* Zn3Si (Cmmm, No. 65), on the lattice of Cu3Si: PBEsol density of electronic states g(E) within roughly 0.2 eV on either side of the Fermi level 0.263 states/eV per atom, direction-averaged ω_p 11.80 eV, (ρλ)_avg over directions 5.538 10⁻¹⁶ Ω m²
* Ti2PdCu (P4/mmm, No. 123): PBEsol K_0 158 GPa
* Ta2RhAl3 (P63/mmc, No. 194): mBEEF E_f -0.62 eV/atom
* MgPdNiIn (F-43m, No. 216): HSEsol density of electronic states g(E) within roughly 0.2 eV on either side of the Fermi level 0.352 states/eV per atom, mean magnitude of the group velocity on the Fermi surface 9.894 10⁵ m/s
* LiNbO3-type MgSiO3, at 6 GPa: M06 calculated band gap 8.87 eV; vs measured: MgSiO3 (enstatite, Pbca) at ambient pressure: band gap = 8.8 eV (300 K, normal-incidence specular reflectance)
* Sr4SeSBr4 (C2/m, No. 12): HSE06+D3 density 3.824 g cm⁻³, nearest-neighbor distance averaged over all atoms 3.036 angstrom, a 20.05 angstrom, b 4.436 angstrom, lattice parameter c 7.691 angstrom, β (conventional cell) 97.29 deg
* BaSr2O3 (Immm, No. 71): LDA (remark: doubtful) direction-averaged hole mass m_h (harmonic mean) 0.846 m_0
* Cu3PS4 (Pmn21, No. 31), +1.6% biaxial strain in the (001) plane: PBEsol (remark: doubtful) one-third of the trace of the high-frequency dielectric tensor 10.34, polarization-averaged long-wavelength refractive index 3.215